formula & symmetry & system & functional & remark & on-site force constant (stiffest axis, with all other atoms held) [eV/Å²] & on-site force constant (middle axis, with all other atoms held) [eV/Å²] & on-site force constant (softest axis, with all other atoms held) [eV/Å²] \\
\hline
ordered Hf0.5Zr0.5O2 & Pc & Mg-for-Hf substitution, polar orthorhombic phase, Hf and Zr in alternate (001) planes, charge -1, C1 symmetry, atom: the defect's Mg, with 7 O as neighbours & r2SCAN & - & 9.99 & 7.14 & 5.47 \\
rhombohedral LaAlO3 & R-3c & Hf on Al's site next to N on O's site, charge 0, C1 symmetry, atom: the defect's N, with 1 Al, 1 Hf and 4 La as neighbours & r2SCAN & the structure changed as it relaxed & 42.8 & 9.04 & 8.33 \\
beta-Ga2O3 & C2/m & C on O's site next to Li on Ga's site, charge +2, at a 6-fold site of Ga, 3-fold site of O and a 4-fold site of O, C1 symmetry, atom: the defect's Li, with 4 O and 1 C as neighbours & r2SCAN & the structure may be metastable in r2SCAN & 8.76 & 7.78 & 2.84 \\
2H-molybdenum disulfide & - & N-for-S substitution paired with a N-for-S substitution, 2H polytype, at the measured lattice, charge 0, D3h symmetry, atom: one of the defect's two N, with 1 N and 3 Mo as neighbours & r2SCAN & the structure may be metastable in r2SCAN & 21.1 & 20.8 & 17.9 \\
cubic Y2O3 & Ia-3 & Al on Y's site next to F on O's site, charge -1, C1 symmetry, atom: the defect's Al, with 3 O and 3 Y as neighbours & r2SCAN & the structure may be metastable in r2SCAN & 20.3 & 19.0 & 12.2 \\
zirconium silicate & I41/amd & missing Si atom paired with a P-for-Si substitution, charge -3, Cs symmetry, atom: the defect's P, with 4 O as neighbours & r2SCAN & - & 74.3 & 60.6 & 54.9 \\
hexagonal boron nitride & - & O-for-N substitution paired with a N antisite on the B site, at the measured lattice, charge 0, Cs symmetry, atom: the defect's O, with 2 B as neighbours & r2SCAN & - & 50.8 & 26.9 & 8.66 \\
α-germanium & - & F at an interstitial site paired with an Al substitutional, at the measured lattice, charge -2, C3v symmetry, atom: the defect's Al, with 1 F and 4 Ge as neighbours & r2SCAN & - & 13.7 & 12.5 & 12.5 \\
4H-silicon carbide & P63mc & Sc-for-Si substitution paired with a S-for-C substitution, 4H polytype, charge +1, C3v symmetry, atom: the defect's S, with 3 Si and 1 Sc as neighbours & r2SCAN & - & 19.3 & 19.1 & 17.9 \\
zircon-type hafnium silicate & - & missing O atom paired with a F-for-O substitution, charge +3, C1 symmetry, atom: the defect's F, with 2 Hf and 2 O as neighbours & r2SCAN & - & 13.9 & 8.52 & 2.80 \\
wurtzite AlN & P63mc & Sc on Al's site next to interstitial N, charge -1, Cs symmetry, atom: the defect's N, with 1 N, 2 Al and 1 Sc as neighbours & r2SCAN & - & 44.3 & 16.4 & 13.3 \\
bixbyite In2O3 & Ia-3 & Mo on In's site next to N on O's site, charge +2, C1 symmetry, atom: the defect's N, with 1 Mo, 3 In and 5 O as neighbours & r2SCAN & - & 37.5 & 7.70 & 5.80 \\